Computed values

BaHf(BO3)2 [R-3] by r2SCAN meta-GGA (remark: without LO-TO splitting) -> maximum zone-center phonon frequency (no LO-TO splitting) 1263 1/cm
Ni11O13Zn2 [Immm, #71] by r2SCAN+U -> calculated min. direct gap 3.16 eV
Ruddlesden-Popper BaFe2La2O7 by r2SCAN+U -> nearest-neighbour bond length d(Fe–O) 1.98 angstrom, nearest-neighbour bond length d(La–O) 2.33 angstrom, nearest-neighbour bond length d(Ba–O) 2.79 angstrom
CuScSe2 [C2/m, #12], at 300 K by r2SCAN meta-GGA -> lattice heat conductivity 3.1 W m-1 K-1, isotopically pure κ_ph 3.1 W m-1 K-1, lattice thermal conductivity of a polycrystal with 100 nm grains 1.9 W m-1 K-1, lattice thermal diffusivity 1.6 mm²/s, C_V 1.90 MJ/(m³ K), heat-capacity-weighted anharmonic linewidth (% of frequency) 3.2